## a Si vacancy near the interface of SiO2 on Si0.75Ge0.25(110) strained to Si, 4.7 Å into the Si0.75Ge0.25 from interface 1, at a site bonded to 1 Ge + 3 Si
r²SCAN results
remark: one site in one model; one charge is only metastable; the same calculation in HSE06 missed its lab check
ε(-1/-2) − E$_{VBM}$, Si$_{0.75}$Ge$_{0.25}$: 0.64 eV